First-principles data

## monoclinic Ca4MgO6Zn (C2/m)
r2SCAN+D3(BJ) results
remark: doubtful: it includes the strain energy of another functional's geometry
mixing energy relative to Ca2ZnO3 and Ca2MgO3 in the P-3m1 structure: 0.047 meV per atom